DFT results

crystal & space group & theory & direct absorption onset at α = 1 μm⁻¹ [eV] & theoretical onset–gap separation (E$_{onset}$ − E$_{gap}$) [eV] & direct absorption onset at α = 10 μm⁻¹ [eV] & direct absorption coefficient at 589 nm [per μm] & ideal solar cell efficiency for a 0.5 μm thick absorber with direct absorption only [%] \\
\hline
Na$_{2}$SnH$_{2}$F$_{8}$ & C2/m, #12 & r2SCAN shifted to the HSE06 gap & 8.11 & 0.31 & 8.59 & 0.00 & 0.0 \\